According to SevenNet-l3i5 (machine-learned potential), Ta3NbO10 (space group Pm) (+2% biaxial strain in the (001) plane) has a strain energy Es of 8.629 meV per atom and a half-trace of the in-plane stress tensor (compression negative) of 4.598 GPa.

According to PBEsol, Fe13Mn3 (space group P4/mmm, no. 123) (+1.5% biaxial strain in the (001) plane) has a lattice strain Δd/d0 of the (001) planes of -1.535 %.

At the MACE-MPA-0 (machine-learned potential) level, HfZrO4 (space group C2/m) (+0.5% biaxial strain in the (010) plane) shows a strain energy Es of 0.626 meV per atom and a half-trace of the in-plane stress tensor (compression negative) of 1.788 GPa.

According to PBE, Ce3HfO8 (space group P4/mmm, no. 123) has a unit cell dimension a of 3.786 Å, a unit cell dimension c of 10.78 Å, a ρ_calc of 7.811 g/cm³, an avg. NN distance rNN of 2.308 Å, a smallest first-neighbour distance of oxygen of 2.259 Å and a maximum first-shell bond length around oxygen of 2.773 Å.

At the PBEsol level, FeCoO2 (space group P3m1) (+0.75% uniaxial strain along [0001]) shows a calculated band gap of 0.0 eV.

According to GW (G0W0@PBE), HfPtS4 (space group P2/m, no. 10) (-3% uniaxial strain along [001]) has a calculated lowest direct band-gap energy E_dir of 1.555 eV.

According to PBE+D3(BJ), Sn4GeS5Se5 (space group P3m1, no. 156) (-3% uniaxial strain along [11-20]) has a strain energy Es of 6.850 meV per atom and a longitudinal stress in uniaxial tension (+) or compression (−) of -3.186 GPa.

At the AM05 level, Ba2FeNbO6 (space group P4/mmm) (+1.6% biaxial strain in the (110) plane) shows a total magnetic moment per atom of 0.4 μB/atom.